Calculated properties

When PtCo₂Ti (#123) is calculated with r2SCAN (remark: doubtful), the mean atomic volume is 13 Å³ per atom.

We ran HSE06 on GaInSSe₂ (#9) and found that its calculated minimum direct band gap is 2.458 eV.

When diindium pentatelluride(I) (#9) is calculated with rVV10, the incompressibility is 21 GPa.

When Bi₂In₂Se₅ (#164) is calculated with HSE06+D3(BJ), the ΔE_f is -0.4 eV/atom.